Computed values

When t-phase ZrO2 (space group P42/nmc) with 6.25 cation% Sr and 6.25 cation% Mo (zero pressure, one Zr28Sr2Mo2O64 SQS) is calculated with r²SCAN (remark: not checked against measurements), the shortest edge of the pseudocubic cell is 5.125 Å, the middle edge of the pseudocubic cell is 5.156 Å and the longest edge of the pseudocubic cell is 5.245 Å.
We ran r2SCAN+rVV10 on HfO2 in the tetragonal P42/nmc phase with 3.12% titanium substitution on the cation sublattice (zero pressure, one Hf31TiO64 SQS) (remark: not checked against measurements) and found that its shortest edge of the pseudocubic cell is 5.042 Å, its middle edge of the pseudocubic cell is 5.042 Å and its longest edge of the pseudocubic cell is 5.176 Å.